With r²SCAN, we obtain for ZnBeP2ON4 (space group Cmc21) (temperature: 300, grain: 20) a lattice contribution to the thermal conductivity at 300 K, maximized over direction (Boltzmann equation, r2SCAN functional) of 77.63 W/(m·K), a mean κ_lat at 300 K with no phonon–isotope scattering (r2SCAN phonon BTE) of 48.69 W/(m·K), a Γ_4ph/Γ_total of heat-carrying phonons at 300 K (r2SCAN, BTE) of 2.5 %, a cutoff MFP giving half of the total lattice thermal conductivity at 300 K by the BTE with the r2SCAN meta-GGA of 153.5 nm, a κph,a (300 K, r2SCAN BTE) of 77.63 W/(m·K) and a lattice thermal conductivity along the b axis at 300 K (BTE, r2SCAN) of 35.49 W/(m·K).